crystal; system; functional; remark; Ti 2p3/2 relative binding energy (substrate line set to zero) [eV]
bare TiN (100) substrate; "surface Ti atom (bonded to 5 N, and to Br of the adsorbate; level with the adsorbate-free surface's top heavy atom; one of 4 alike) beside intact adsorbed TiBr4, coverage 0.86 per nm²"; PBEsol ΔSCF on r2SCAN+rVV10 geometries; its lab check passed, but had no case like this; 0.10
bare C54-TiSi2(001); "surface Ti atom (bonded to 8 Si, and to Se of the adsorbate; level with the adsorbate-free surface's top heavy atom) beside intact adsorbed H2Se, coverage 0.64 per nm²"; RPBE ΔSCF on r2SCAN+rVV10 geometries; "its lab check passed, but had no case like this; the thin slab distorts; the surface is metastable, as it has a lower form; at best metastable, as a reacted form is lower"; 0.43